{"formula": "orthorhombic ordered Sn0.5Si0.125Ge0.375", "sg": "Pmm2, orthorhombic", "case": "sheared by +2.25% between the [001] and [100] axes", "xc": "GFN1-xTB (tight binding)", "energy relative to the unstrained cell [meV/atom]": 0.436, "shear stress [GPa]": 0.393}
{"formula": "rhombohedral ordered Ga0.5Al0.5P", "sg": "R3m, rhombohedral", "case": "+0.75% biaxial strain parallel to (0001)", "xc": "GFN1-xTB (tight binding)", "energy relative to the unstrained cell [meV/atom]": 1.160, "mean in-plane stress, positive in tension [GPa]": 1.120}